{"formula": "amorphous SiO2 with 4.1 OH/nm²", "case": "reaction O-H* + Hf(NMe2)4 → O-Hf(NMe2)3* + HNMe2 (Hf(NMe2)4 = tetrakis(dimethylamido)hafnium) at a full inhibitor layer of butyl(dimethylamino)dimethylsilane (bound by SiMe2(nBu)(NMe2) + H* → SiC6H15* + C2H7N; 2.1 per nm²), less one molecule per cell,, 1.45 nm² supercell, gas pressure 10 Pa", "xc": "transition-state theory on ωB97M-V//r2SCAN+rVV10", "remark": "not checked against measurements; one patch of a glass that a learned potential made; the slab has a lower form; with estimated vibrations", "Arrhenius activation energy of desorption of the gaseous product (250 °C) [eV]": 0.46, "log10 of the rate constant of desorption of the gaseous product in s⁻¹ (250 °C)": 12.4}
{"formula": "Cl_O defect in melt-quenched amorphous InGaZnO4 (quench rate: 3 K/ps)", "case": "where the host O had bonds of 1.87 Å to Ga, 2.06 Å to Zn and 2.12 Å to In", "xc": "HSE06 (relaxed in HSE06)", "remark": "a learned potential made the glass; not checked against measurements; one site in one model", "transition level below conduction band (+1/-1) [eV]": -0.73}